Simulation summary

Calculations on the aqueous reaction Si(NH2)2(OH)-NHSiH3 + HF2⁻ (Si–N scission, SiN_x cluster model) (3 extra explicit H2O, [etchant] = 1 M, associative pathway) with ωB97M-V/SMD//B3LYP-D4 (remark: this method missed its lab check) yield an electronic energy of adduct INT3 minus the sum of the electronic energies of the isolated reactants of -78.4 kJ mol⁻¹, a TS4 electronic energy relative to infinitely separated reactants (Si-N bond scission) of -75.1 kJ mol⁻¹ and an electronic energy of the product complex relative to the isolated reactants of -126.6 kJ mol⁻¹.